Within GGA-PBEsol, YAB (YAl3B4O12) (R32) (at 16 GPa) is found to have an electron effective mass of 1.67 m_e. Within LDA, HfPt2Se6 (C2/m) (remark: doubtful: the gap is so narrow that the bands may be inverted) is found to have an electron effective mass of 0.55 m_e. Within GGA-PBEsol, Ga2Sc3N5 (C2/m) (+3% biaxial strain in the (010) plane, other dimensions held) (remark: doubtful) is found to have an electron effective mass of 0.49 m_e. SbNO (No. 9) was studied in GLLB-SC, where its electron effective mass equals 0.56 m_e. C$_{15}$H$_{10}$Se$_2$ (No. 2) was studied in LDA, where its electron effective mass equals 3.44 m_e. Al$_3$Ga$_3$Sb$_2$PAs$_3$ (No. 8) (-3% uniaxial strain parallel to [100]) was studied in GGA-PBEsol, where its electron effective mass equals 0.23 m_e. Within GGA-PBEsol, CsIF6 (R-3) is found to have an electron effective mass of 2.43 m_e. SnAg$_3$F$_7$ (No. 160) was studied in HSE, where its electron effective mass equals 0.48 m_e. Within HSE, red lead (No. 55) (+1% biaxial (001) strain at constant perpendicular cell length) is found to have an electron effective mass of 0.48 m_e. C$_2$H$_8$FN$_4$O$_4$P (No. 9) was studied in r²SCAN+D3(BJ) (remark: doubtful), where its electron effective mass equals 3.40 m_e. Within r²SCAN, tetragonal Cs₃TaO₄ (No. 121) is found to have an electron effective mass of 0.48 m_e. Within r²SCAN+D3(BJ), AsN$_2$F$_5$ (No. 71) is found to have an electron effective mass of 1.37 m_e.